First-principles data

We ran HSE06 on MnPmCsBr₆ (P312) (remark: 4f levels left out) and found that its computed Eg^dir is 4.68 eV.
We ran r2SCAN on AgSe₃ (I4/mmm) and found that its density of states at the Fermi level is 0.45 per eV per atom.
When Dy₂GeO₅ (C2/c) is calculated with r2SCAN, the ΔEf is -3.2 eV atom⁻¹.
When AuMgBa₂ (Amm2) is calculated with r2SCAN, the L* is 80, the CIE a* is 6, the yellowness (b*) is 11 and the chroma C* is 13.
When ordered RbMg₁.₅Hg₀.₅F₆ (R3̄m) is calculated with r2SCAN, the Bader partial charge averaged over Rb sites is 0.94 e, the Bader partial charge averaged over Mg sites is 1.79 e, the Bader partial charge averaged over Hg sites is 1.78 e and the Bader partial charge averaged over F sites is -0.75 e.
When CaScIrO6 (P-31c) is calculated with HSE06, the computed electronic band gap is 0.2 eV.
When CaEuAu2In4 (Amm2) is calculated with r2SCAN, the nearest-neighbour Au–In distance is 2.84 Å, the nearest-neighbour Ca–Au distance is 3.15 Å and the nearest-neighbour Eu–Au distance is 3.16 Å.
We ran r2SCAN on CuPdNi₂N (P4/mmm) and found that its elastic stiffness C11 is 339 GPa, its elastic stiffness C12 is 156 GPa, its elastic stiffness C13 is 149 GPa, its elastic stiffness C33 is 298 GPa, its elastic stiffness C44 is 58.6 GPa and its elastic stiffness C66 is 66.2 GPa.
We ran r²SCAN+U on CoBe₂Cl₆ (C2/c) and found that its distance to the convex hull is 32 meV atom⁻¹ and its ρ is 2.33 g cm⁻³.
When BiAg₄Sr₂Sb₃ (P4̄m2) is calculated with r²SCAN+rVV10, the ΔEf is -0.5 eV atom⁻¹.
When Al₅Co₂Zr₃ (P4/mbm) is calculated with r2SCAN, the intraband plasma frequency is 2.18 eV, the root-mean-square Fermi velocity is 2.49 ×10⁵ m/s, the ρλ is 28.2 ×10⁻¹⁶ Ω m², the ωp,min is 1.83 eV, the highest plasma frequency ωp in any direction is 2.74 eV and the ρλ product along the best axis is 19.1 ×10⁻¹⁶ Ω m².
We ran r²SCAN+rVV10 on ZrU₃Rb₃S₈ (R3̄m) and found that its Bader partial charge averaged over Rb sites is 0.81 e, its Bader partial charge averaged over U sites is 1.95 e, its Bader partial charge averaged over Zr sites is 2.09 e and its Bader partial charge averaged over S sites is -1.29 e.